Relaxed structures from a DFT study of the step O-Hf(C5H5)(NMe2)(OH)* + H2O → O-Hf(C5H5)(OH)2* + HNMe2 (earlier: HfCp(NMe2)3 binds at O-H and loses NMe2 as HNMe2, then H2O replaces the grafted group's NMe2 with OH, releasing HNMe2) on α-cristobalite SiO2(101) with 4.9 single silanols per nm²

They can include metastable forms, forms that only their symmetry keeps from distorting, and reference structures, such as a clean host or a free molecule. Many lattices were held, and may come from another functional. Learned potentials proposed many of the starting structures, and made any amorphous part.

A slab (7 C, 27 H, 1 Hf, 1 N, 65 O and 32 Si atoms), relaxed in r2SCAN+rVV10 with the first 40 atoms held:
133
Lattice="12.8567 0 0 -2.0524 12.6918 0 0 0 22" pbc="T T F"
H 7.08 2.814 4.75
H 3.353 5.987 4.75
H -0.375 9.16 4.75
H 8.755 12.333 4.75
H 1.73 0.184 5.224
H 10.859 3.357 5.224
H 7.132 6.53 5.224
H 3.405 9.703 5.224
O 5.86 1.102 6.082
Si 6.589 2.542 6.105
O 2.133 4.275 6.082
Si 2.862 5.715 6.105
O 11.262 7.448 6.082
Si -0.866 8.888 6.105
O 7.535 10.621 6.082
Si 8.264 12.061 6.105
O 9.266 0.518 6.524
O 5.539 3.691 6.524
O 1.812 6.864 6.524
O 10.942 10.037 6.524
Si 2.254 0.294 6.593
O 0 2.816 6.648
Si 11.383 3.467 6.593
O 9.129 5.989 6.648
Si 7.656 6.64 6.593
O 5.402 9.162 6.648
Si 3.929 9.813 6.593
O 1.675 12.335 6.648
O 2.383 1.84 7.04
O 11.512 5.013 7.04
O 7.785 8.186 7.04
O 4.058 11.358 7.04
Si 5.232 0.017 7.095
Si 1.505 3.19 7.095
Si 10.634 6.363 7.095
Si 6.907 9.536 7.095
O 7.806 2.577 7.164
O 4.078 5.75 7.164
O 0.351 8.923 7.164
O 9.48 12.096 7.164
Si 9.11 1.722 7.598
O 10.409 2.681 7.613
Si 5.378 4.891 7.606
O 6.68 5.848 7.617
Si 1.649 8.065 7.603
O 2.955 9.017 7.619
Si 10.772 11.238 7.597
O -0.773 12.184 7.62
O 5.279 0.642 8.586
O 1.548 3.828 8.575
O 10.683 7.013 8.569
O 6.904 10.15 8.589
O 8.958 1.148 9.096
O 5.186 4.317 9.106
O 1.446 7.483 9.1
O 10.484 10.665 9.078
O 9.207 5.34 9.941
O 1.805 11.622 9.948
Si 4.637 0.349 10.039
O 0.157 2.1 9.977
Si 0.907 3.536 10.02
Si 10.008 6.744 10.002
O 5.51 8.514 10.111
Si 6.293 9.937 10.066
O 3.598 1.54 10.396
O -0.139 4.717 10.373
O 8.993 7.944 10.353
O 5.297 11.149 10.428
Si 9.45 1.384 10.621
Si 5.68 4.497 10.641
Si 1.924 7.671 10.634
O -0.327 10.153 10.616
Si 11.063 10.816 10.578
O 10.915 0.754 10.884
O 7.165 3.903 10.853
O 3.398 7.056 10.861
O 9.586 2.956 10.979
O 5.773 6.059 11.049
Si 1.169 10.606 11.041
O -1.639 12.365 11.012
Si 12.474 1.075 11.12
O 2.071 3.56 11.143
Si 8.707 4.304 11.089
O 11.166 6.726 11.136
O 2.024 9.224 11.061
O 7.497 9.959 11.146
O 5.77 0.357 11.191
Si 4.933 7.432 11.17
Si 3.382 2.682 11.522
Si -0.377 5.855 11.499
Si 8.784 9.058 11.512
O 8.376 0.662 11.567
O 4.659 3.675 11.593
O 0.89 6.86 11.588
O 10.087 10.021 11.601
Si 5.107 12.29 11.578
O 8.915 5.013 12.547
O 1.199 11.308 12.479
O -0.126 1.757 12.582
O 5.036 8.031 12.691
H 0.798 1.751 12.878
H 9.812 4.956 12.906
O -0.713 5.15 12.93
O 8.449 8.327 12.927
O 3.006 2.018 12.962
H 8.712 7.403 13.014
H 5.93 8.225 13.005
H -0.696 8.899 13.011
H -0.388 4.251 13.058
O 5.094 11.702 13.066
H 3.418 1.189 13.246
H 4.441 11.038 13.378
H 3.783 9.15 13.813
C -0.328 9.073 14.013
O 3.364 9.967 14.121
H 1.255 7.527 14.243
Hf 1.56 10.694 14.328
C 0.694 8.349 14.667
H -1.568 10.8 14.681
C -0.788 10.082 14.899
H 3.809 12.539 14.981
H 5.102 1.436 15.127
N 1.707 12.493 15.275
C 5.074 0.4 15.497
H 2.737 1.607 15.659
H 1.737 0.153 15.761
C 2.731 0.554 15.972
C 0.874 8.911 15.955
C -0.047 9.977 16.102
H 5.321 0.428 16.569
H 1.6 8.593 16.69
H -0.154 10.607 16.974
H 2.885 0.535 17.063

A slab (7 C, 27 H, 1 Hf, 1 N, 65 O and 32 Si atoms), relaxed in rev-vdW-DF2 with the first 40 atoms held:
133
Lattice="12.8567 0 0 -2.0524 12.6918 0 0 0 22" pbc="T T F"
H 7.08 2.814 4.75
H 3.353 5.987 4.75
H -0.375 9.16 4.75
H 8.755 12.333 4.75
H 1.73 0.184 5.224
H 10.859 3.357 5.224
H 7.132 6.53 5.224
H 3.405 9.703 5.224
O 5.86 1.102 6.082
Si 6.589 2.542 6.105
O 2.133 4.275 6.082
Si 2.862 5.715 6.105
O 11.262 7.448 6.082
Si -0.866 8.888 6.105
O 7.535 10.621 6.082
Si 8.264 12.061 6.105
O 9.266 0.518 6.524
O 5.539 3.691 6.524
O 1.812 6.864 6.524
O 10.942 10.037 6.524
Si 2.254 0.294 6.593
O 0 2.816 6.648
Si 11.383 3.467 6.593
O 9.129 5.989 6.648
Si 7.656 6.64 6.593
O 5.402 9.162 6.648
Si 3.929 9.813 6.593
O 1.675 12.335 6.648
O 2.383 1.84 7.04
O 11.512 5.013 7.04
O 7.785 8.186 7.04
O 4.058 11.358 7.04
Si 5.232 0.017 7.095
Si 1.505 3.19 7.095
Si 10.634 6.363 7.095
Si 6.907 9.536 7.095
O 7.806 2.577 7.164
O 4.078 5.75 7.164
O 0.351 8.923 7.164
O 9.48 12.096 7.164
Si 9.112 1.717 7.62
O 10.419 2.682 7.645
Si 5.379 4.886 7.628
O 6.689 5.849 7.648
Si 1.651 8.06 7.625
Si 10.773 11.233 7.62
O 2.965 9.017 7.651
O -0.764 12.185 7.651
O 5.28 0.651 8.599
O 1.55 3.838 8.586
O 10.685 7.025 8.58
O 6.899 10.162 8.601
O 8.947 1.132 9.126
O 5.176 4.298 9.135
O 1.435 7.461 9.128
O 10.467 10.653 9.109
O 0.155 2.085 9.997
Si 0.893 3.541 10.035
O 9.199 5.332 9.958
Si 9.994 6.754 10.018
O 1.796 11.612 9.969
Si 4.622 0.357 10.058
O 5.501 8.507 10.136
Si 6.275 9.949 10.087
O 3.56 1.55 10.403
O -0.18 4.72 10.374
O 8.956 7.954 10.359
O 5.258 11.161 10.448
O -0.323 10.097 10.644
Si 11.065 10.792 10.618
Si 9.458 1.369 10.66
Si 5.69 4.475 10.678
Si 1.931 7.645 10.672
O 10.921 0.702 10.921
O 7.177 3.849 10.886
O 3.407 7.001 10.898
O 9.634 2.95 11.02
Si 8.72 4.29 11.128
O 5.82 6.047 11.088
O 2.061 9.207 11.103
Si 1.174 10.585 11.079
O -1.601 12.347 11.063
O 5.745 0.387 11.238
Si 12.485 1.058 11.163
O 2.054 3.596 11.179
O 11.149 6.757 11.175
Si 4.945 7.413 11.213
O 7.482 9.995 11.184
Si -0.402 5.848 11.531
Si 8.755 9.056 11.548
O 8.37 0.669 11.625
Si 3.358 2.686 11.557
O 0.888 6.841 11.646
Si 5.084 12.297 11.626
O 4.659 3.666 11.652
O 10.084 10.004 11.663
O 1.189 11.294 12.527
O -0.121 1.759 12.633
O 8.919 5.015 12.596
O 5.046 8.012 12.749
H 0.818 1.759 12.926
O 2.948 2.007 12.997
H 9.828 4.953 12.958
O -0.767 5.117 12.96
H 8.661 7.366 13.038
O 8.384 8.299 12.958
H -0.444 4.202 13.074
H 5.957 8.186 13.065
H -0.722 8.883 13.074
O 5.072 11.704 13.125
H 3.383 1.182 13.3
H 4.415 11.024 13.438
H 3.782 9.127 13.889
C -0.35 9.067 14.081
O 3.354 9.954 14.193
H 1.237 7.508 14.323
Hf 1.543 10.689 14.391
C 0.674 8.341 14.745
H -1.597 10.808 14.738
C -0.811 10.086 14.963
H 3.805 12.555 15.084
H 5.092 1.46 15.262
N 1.684 12.509 15.328
C 5.052 0.405 15.602
H 2.711 1.632 15.725
H 1.689 0.174 15.761
C 2.688 0.563 16.013
C 0.852 8.913 16.034
C -0.07 9.986 16.173
H 5.274 0.4 16.689
H 1.58 8.594 16.779
H -0.181 10.623 17.049
H 2.809 0.517 17.116

A slab (7 C, 27 H, 1 Hf, 1 N, 65 O and 32 Si atoms), relaxed in PBEsol with the first 40 atoms held:
133
Lattice="12.8567 0 0 -2.0524 12.6918 0 0 0 22" pbc="T T F"
H 7.08 2.814 4.75
H 3.353 5.987 4.75
H -0.375 9.16 4.75
H 8.755 12.333 4.75
H 1.73 0.184 5.224
H 10.859 3.357 5.224
H 7.132 6.53 5.224
H 3.405 9.703 5.224
O 5.86 1.102 6.082
Si 6.589 2.542 6.105
O 2.133 4.275 6.082
Si 2.862 5.715 6.105
O 11.262 7.448 6.082
Si -0.866 8.888 6.105
O 7.535 10.621 6.082
Si 8.264 12.061 6.105
O 9.266 0.518 6.524
O 5.539 3.691 6.524
O 1.812 6.864 6.524
O 10.942 10.037 6.524
Si 2.254 0.294 6.593
O 0 2.816 6.648
Si 11.383 3.467 6.593
O 9.129 5.989 6.648
Si 7.656 6.64 6.593
O 5.402 9.162 6.648
Si 3.929 9.813 6.593
O 1.675 12.335 6.648
O 2.383 1.84 7.04
O 11.512 5.013 7.04
O 7.785 8.186 7.04
O 4.058 11.358 7.04
Si 5.232 0.017 7.095
Si 1.505 3.19 7.095
Si 10.634 6.363 7.095
Si 6.907 9.536 7.095
O 7.806 2.577 7.164
O 4.078 5.75 7.164
O 0.351 8.923 7.164
O 9.48 12.096 7.164
Si 9.114 1.722 7.613
O 10.417 2.684 7.633
Si 5.38 4.89 7.622
O 6.687 5.85 7.636
Si 1.651 8.062 7.62
O 2.962 9.017 7.638
Si 10.775 11.236 7.617
O -0.766 12.186 7.638
O 5.261 0.624 8.607
O 1.553 3.833 8.582
O 10.694 7.02 8.574
O 6.899 10.139 8.606
O 8.965 1.166 9.129
O 5.194 4.324 9.139
O 1.442 7.487 9.13
O 10.492 10.682 9.118
O 9.165 5.36 9.936
O 0.16 2.092 9.993
Si 0.899 3.541 10.03
Si 9.989 6.76 10.002
O 1.774 11.629 10.035
Si 4.625 0.355 10.078
Si 6.271 9.952 10.09
O 5.447 8.544 10.152
O 8.974 7.977 10.324
O 3.588 1.565 10.423
O -0.169 4.721 10.36
O 5.3 11.199 10.432
Si 11.039 10.827 10.643
Si 9.447 1.426 10.664
Si 5.671 4.519 10.688
Si 1.897 7.668 10.683
O -0.35 10.15 10.725
O 7.157 3.921 10.942
O 3.371 7.039 10.938
O 10.907 0.784 10.961
O 9.599 3.004 11.027
Si 8.704 4.35 11.136
O 5.773 6.089 11.096
O 2.012 9.22 11.132
Si 1.153 10.609 11.147
O -1.655 12.376 11.103
O 5.759 0.384 11.239
Si 12.475 1.107 11.184
O 2.058 3.6 11.168
O 11.135 6.74 11.158
Si 4.905 7.453 11.231
O 7.463 9.961 11.195
Si -0.416 5.839 11.514
Si 8.753 9.041 11.538
O 8.36 0.721 11.618
Si 3.361 2.704 11.56
O 0.857 6.846 11.64
Si 5.109 12.317 11.616
O 4.645 3.701 11.652
O 10.049 10.023 11.661
O -0.097 1.839 12.627
O 8.958 5.102 12.579
O 1.209 11.293 12.603
O 5.033 8.048 12.765
H 0.853 1.842 12.893
O -0.797 5.094 12.928
H 9.891 5.052 12.888
H 8.644 7.287 12.935
O 8.411 8.24 12.924
O 2.936 2.048 13.003
H -0.505 4.162 13.006
H 5.956 8.207 13.056
O 5.123 11.716 13.105
H 3.369 1.232 13.334
H 4.472 11.023 13.437
H -0.858 9.198 13.452
H 3.886 9.17 13.806
O 3.473 9.999 14.144
H 1.186 7.646 14.291
C -0.315 9.301 14.394
Hf 1.694 10.763 14.449
H 5.983 0.007 14.764
C 0.754 8.484 14.841
H 5.202 1.582 15.055
H -1.316 11.07 15.33
N 1.875 12.595 15.342
C 5.244 0.527 15.399
C -0.555 10.289 15.385
H 2.911 1.69 15.847
H 1.986 0.193 16.14
C 1.178 8.969 16.106
C 2.996 0.633 16.177
H 5.636 0.54 16.439
C 0.368 10.083 16.445
H 2.002 8.57 16.7
H 3.328 0.652 17.238
H 0.45 10.685 17.351

A slab (5 C, 22 H, 1 Hf, 66 O and 32 Si atoms), relaxed in r2SCAN+rVV10 with the first 40 atoms held:
126
Lattice="12.8567 0 0 -2.0524 12.6918 0 0 0 23" pbc="T T F"
H 7.08 2.814 4.75
H 3.353 5.987 4.75
H -0.375 9.16 4.75
H 8.755 12.333 4.75
H 1.73 0.184 5.224
H 10.859 3.357 5.224
H 7.132 6.53 5.224
H 3.405 9.703 5.224
O 5.86 1.102 6.082
Si 6.589 2.542 6.105
O 2.133 4.275 6.082
Si 2.862 5.715 6.105
O 11.262 7.448 6.082
Si -0.866 8.888 6.105
O 7.535 10.621 6.082
Si 8.264 12.061 6.105
O 9.266 0.518 6.524
O 5.539 3.691 6.524
O 1.812 6.864 6.524
O 10.942 10.037 6.524
Si 2.254 0.294 6.593
O 0 2.816 6.648
Si 11.383 3.467 6.593
O 9.129 5.989 6.648
Si 7.656 6.64 6.593
O 5.402 9.162 6.648
Si 3.929 9.813 6.593
O 1.675 12.335 6.648
O 2.383 1.84 7.04
O 11.512 5.013 7.04
O 7.785 8.186 7.04
O 4.058 11.358 7.04
Si 5.232 0.017 7.095
Si 1.505 3.19 7.095
Si 10.634 6.363 7.095
Si 6.907 9.536 7.095
O 7.806 2.577 7.164
O 4.078 5.75 7.164
O 0.351 8.923 7.164
O 9.48 12.096 7.164
Si 9.112 1.722 7.598
O 10.409 2.682 7.614
Si 5.378 4.892 7.605
O 6.68 5.849 7.616
Si 1.649 8.063 7.601
O 2.954 9.018 7.619
Si 10.771 11.236 7.596
O -0.773 12.182 7.62
O 5.267 0.641 8.588
O 1.551 3.824 8.578
O 10.693 7.02 8.564
O 6.899 10.157 8.59
O 8.97 1.146 9.097
O 5.196 4.318 9.106
O 1.447 7.463 9.089
O 10.469 10.656 9.072
O 9.233 5.327 9.921
O 0.19 2.085 9.989
Si 0.928 3.527 10.031
Si 10.025 6.736 9.996
O 1.811 11.635 9.987
Si 4.639 0.365 10.051
O 5.523 8.509 10.103
Si 6.311 9.927 10.075
O 3.616 1.558 10.428
O -0.126 4.701 10.391
O 8.999 7.925 10.352
O 5.315 11.128 10.483
Si 9.484 1.384 10.616
Si 5.707 4.499 10.635
Si 1.941 7.651 10.618
O -0.316 10.116 10.551
Si 11.075 10.787 10.562
O 7.192 3.898 10.836
O 3.417 7.034 10.83
O 10.943 0.745 10.878
O 9.617 2.954 10.976
O 5.809 6.062 11.041
O 2.055 9.21 11.018
Si 1.165 10.565 11.019
O -1.615 12.334 11.001
Si 12.507 1.049 11.123
Si 8.733 4.299 11.075
O 11.182 6.718 11.128
O 7.52 9.943 11.148
O 5.801 0.375 11.177
O 2.09 3.562 11.153
Si 4.945 7.42 11.155
Si -0.36 5.855 11.502
Si 8.805 9.037 11.514
O 8.409 0.668 11.569
Si 3.407 2.704 11.559
O 4.693 3.691 11.6
O 0.911 6.854 11.584
O 10.11 9.996 11.598
Si 5.13 12.313 11.58
O 8.938 5.017 12.53
O 1.126 11.201 12.486
O -0.09 1.706 12.594
O 5.028 8.024 12.677
H 0.834 1.707 12.889
H 9.835 4.958 12.891
O -0.714 5.176 12.943
O 8.474 8.302 12.927
O 3.05 2.077 13.007
H 8.712 7.368 12.992
H 5.92 8.174 13.019
H -0.328 4.311 13.123
O 5.067 11.805 13.108
H 4.524 11.034 13.375
H 3.676 1.497 13.495
H 3.735 9.122 13.757
O 3.354 9.957 14.064
H 5.552 0.364 14.159
H -1.321 10.771 14.182
Hf 1.824 11.126 14.301
O 4.634 0.258 14.446
H 0.05 8.559 14.837
C -0.568 10.699 14.955
C 0.158 9.532 15.298
H 1.612 0.094 15.731
C -0.102 11.759 15.767
C 1.068 9.87 16.331
C 0.91 11.247 16.62
H 1.776 9.199 16.797
H 1.473 11.817 17.346

A slab (5 C, 22 H, 1 Hf, 66 O and 32 Si atoms), relaxed in rev-vdW-DF2 with the first 40 atoms held:
126
Lattice="12.8567 0 0 -2.0524 12.6918 0 0 0 23" pbc="T T F"
H 7.08 2.814 4.75
H 3.353 5.987 4.75
H -0.375 9.16 4.75
H 8.755 12.333 4.75
H 1.73 0.184 5.224
H 10.859 3.357 5.224
H 7.132 6.53 5.224
H 3.405 9.703 5.224
O 5.86 1.102 6.082
Si 6.589 2.542 6.105
O 2.133 4.275 6.082
Si 2.862 5.715 6.105
O 11.262 7.448 6.082
Si -0.866 8.888 6.105
O 7.535 10.621 6.082
Si 8.264 12.061 6.105
O 9.266 0.518 6.524
O 5.539 3.691 6.524
O 1.812 6.864 6.524
O 10.942 10.037 6.524
Si 2.254 0.294 6.593
O 0 2.816 6.648
Si 11.383 3.467 6.593
O 9.129 5.989 6.648
Si 7.656 6.64 6.593
O 5.402 9.162 6.648
Si 3.929 9.813 6.593
O 1.675 12.335 6.648
O 2.383 1.84 7.04
O 11.512 5.013 7.04
O 7.785 8.186 7.04
O 4.058 11.358 7.04
Si 5.232 0.017 7.095
Si 1.505 3.19 7.095
Si 10.634 6.363 7.095
Si 6.907 9.536 7.095
O 7.806 2.577 7.164
O 4.078 5.75 7.164
O 0.351 8.923 7.164
O 9.48 12.096 7.164
Si 9.113 1.717 7.62
O 10.419 2.683 7.645
Si 5.379 4.887 7.627
O 6.689 5.85 7.648
Si 1.65 8.058 7.623
Si 10.771 11.231 7.618
O 2.963 9.019 7.651
O -0.764 12.182 7.651
O 5.266 0.654 8.599
O 1.551 3.836 8.588
O 10.696 7.031 8.575
O 6.894 10.168 8.602
O 8.963 1.129 9.127
O 5.184 4.299 9.136
O 1.439 7.439 9.117
O 10.451 10.643 9.101
O 9.221 5.324 9.942
O 0.189 2.074 10.012
Si 0.914 3.536 10.048
Si 10.01 6.748 10.013
O 1.806 11.628 10.003
Si 4.624 0.377 10.069
O 5.514 8.506 10.134
Si 6.296 9.942 10.097
O 3.575 1.567 10.441
O -0.166 4.708 10.396
O 8.964 7.941 10.355
O 5.279 11.143 10.502
O -0.311 10.064 10.569
Si 11.08 10.764 10.598
Si 9.495 1.37 10.654
Si 5.715 4.477 10.672
Si 1.948 7.627 10.656
O 10.953 0.698 10.917
O 7.202 3.845 10.869
O 3.426 6.982 10.872
O 9.665 2.951 11.012
Si 1.172 10.546 11.048
O -1.574 12.317 11.045
Si 8.744 4.287 11.115
O 5.854 6.051 11.079
O 2.092 9.197 11.054
O 5.78 0.414 11.219
Si 12.523 1.033 11.167
O 2.074 3.603 11.19
O 11.163 6.753 11.168
Si 4.958 7.404 11.202
O 7.508 9.983 11.187
Si -0.386 5.853 11.537
Si 8.78 9.038 11.55
O 8.407 0.677 11.628
Si 3.382 2.71 11.599
O 0.908 6.842 11.643
Si 5.11 12.325 11.626
O 4.692 3.684 11.661
O 10.112 9.981 11.66
O 1.116 11.186 12.526
O -0.077 1.703 12.647
O 8.942 5.015 12.582
O 5.04 8.004 12.74
H 0.862 1.713 12.94
H 9.852 4.957 12.941
O 2.993 2.071 13.05
O -0.768 5.153 12.978
H 8.666 7.336 13.019
O 8.412 8.278 12.958
H -0.385 4.272 13.149
H 5.948 8.141 13.08
O 5.038 11.812 13.164
H 4.492 11.029 13.431
H 3.617 1.483 13.555
H 3.734 9.101 13.837
O 3.339 9.945 14.135
H -1.367 10.677 14.159
H 5.492 0.375 14.255
Hf 1.783 11.098 14.359
O 4.56 0.256 14.53
H 0.046 8.477 14.831
C -0.622 10.615 14.953
C 0.123 9.456 15.306
H 1.491 0.017 15.753
C -0.197 11.682 15.788
C 1.005 9.806 16.366
C 0.809 11.183 16.664
H 1.719 9.141 16.85
H 1.346 11.761 17.415

A slab (5 C, 22 H, 1 Hf, 66 O and 32 Si atoms), relaxed in PBEsol with the first 40 atoms held:
126
Lattice="12.8567 0 0 -2.0524 12.6918 0 0 0 23" pbc="T T F"
H 7.08 2.814 4.75
H 3.353 5.987 4.75
H -0.375 9.16 4.75
H 8.755 12.333 4.75
H 1.73 0.184 5.224
H 10.859 3.357 5.224
H 7.132 6.53 5.224
H 3.405 9.703 5.224
O 5.86 1.102 6.082
Si 6.589 2.542 6.105
O 2.133 4.275 6.082
Si 2.862 5.715 6.105
O 11.262 7.448 6.082
Si -0.866 8.888 6.105
O 7.535 10.621 6.082
Si 8.264 12.061 6.105
O 9.266 0.518 6.524
O 5.539 3.691 6.524
O 1.812 6.864 6.524
O 10.942 10.037 6.524
Si 2.254 0.294 6.593
O 0 2.816 6.648
Si 11.383 3.467 6.593
O 9.129 5.989 6.648
Si 7.656 6.64 6.593
O 5.402 9.162 6.648
Si 3.929 9.813 6.593
O 1.675 12.335 6.648
O 2.383 1.84 7.04
O 11.512 5.013 7.04
O 7.785 8.186 7.04
O 4.058 11.358 7.04
Si 5.232 0.017 7.095
Si 1.505 3.19 7.095
Si 10.634 6.363 7.095
Si 6.907 9.536 7.095
O 7.806 2.577 7.164
O 4.078 5.75 7.164
O 0.351 8.923 7.164
O 9.48 12.096 7.164
Si 9.116 1.722 7.614
O 10.417 2.685 7.634
Si 5.381 4.891 7.622
O 6.687 5.853 7.635
Si 1.65 8.061 7.618
O 2.96 9.019 7.639
Si 10.773 11.235 7.614
O -0.765 12.182 7.64
O 5.247 0.61 8.61
O 1.562 3.829 8.586
O 10.706 7.029 8.568
O 6.886 10.149 8.608
O 8.984 1.163 9.131
O 5.208 4.33 9.14
O 1.445 7.46 9.116
O 10.459 10.674 9.104
O 9.196 5.347 9.914
O 0.218 2.065 10.003
Si 0.933 3.526 10.046
Si 10.011 6.751 9.996
Si 4.635 0.383 10.098
Si 6.292 9.947 10.106
O 1.795 11.653 10.137
O 5.456 8.547 10.151
O 8.983 7.955 10.326
O 3.615 1.601 10.438
O -0.154 4.689 10.384
O 5.324 11.18 10.517
O -0.336 10.102 10.599
Si 11.055 10.791 10.612
Si 9.501 1.429 10.656
Si 5.704 4.528 10.683
Si 1.916 7.638 10.664
O 10.957 0.781 10.949
O 7.19 3.921 10.926
O 3.394 7.011 10.905
O 9.641 3.005 11.017
Si 8.738 4.347 11.121
O 5.817 6.1 11.088
O 11.159 6.73 11.146
O 2.041 9.196 11.085
Si 1.132 10.547 11.132
O -1.615 12.333 11.084
O 5.817 0.448 11.21
Si 12.532 1.072 11.184
O 2.083 3.6 11.191
Si 4.918 7.443 11.218
O 7.494 9.942 11.199
Si -0.396 5.829 11.517
Si 8.783 9.018 11.542
O 8.425 0.726 11.629
Si 3.401 2.727 11.6
O 0.883 6.826 11.631
Si 5.142 12.367 11.626
O 4.683 3.73 11.661
O 10.084 9.994 11.653
O -0.033 1.772 12.64
O 8.993 5.104 12.561
O 1.045 11.09 12.645
O 5.015 8.041 12.756
H 0.916 1.778 12.908
O -0.8 5.117 12.943
H 9.927 5.054 12.87
H 8.672 7.264 12.93
O 8.45 8.22 12.931
O 3.034 2.072 13.043
H -0.464 4.207 13.07
H 5.932 8.158 13.081
O 5.057 11.887 13.17
H 4.524 11.084 13.444
H 3.67 1.459 13.522
H 3.871 9.171 13.722
H 5.554 0.357 14.028
O 3.463 10.002 14.065
O 4.637 0.29 14.377
Hf 1.905 11.116 14.39
H -1.205 10.63 14.631
H 0.344 8.511 15.26
C -0.363 10.637 15.325
C 0.453 9.523 15.654
H 1.791 0.09 15.969
C 0.132 11.765 16.027
C 1.453 9.964 16.562
C 1.256 11.351 16.79
H 2.247 9.348 16.988
H 1.873 11.994 17.42
